Calculated properties

formula & theory & remark & VBO (AlN relative to Al0.375Ga0.625N) [eV] \\
\hline
AlN/Al0.375Ga0.625N on GaN(0001) & HSE06 with spin–orbit coupling & this method failed a lab check: barrier for holes & -0.255 \\